Formula  Space group  System  Theory  C_Q(¹¹⁵In) [MHz]  Site spin magnetisation (Voronoi-cell integration) [electrons]
bixbyite In2O3  Ia-3  Al on In's site next to N on O's site, charge 0, spin 1/2, on the In site with 6 O at a mean 2.18 Å, about C1 symmetry, nucleus: In with 5 O at 2.14 to 2.29 Å and 1 N at 2.22 Å, 2.22 Å from the atom with the most spin  r2SCAN on HSE06 geometries  101  -0.006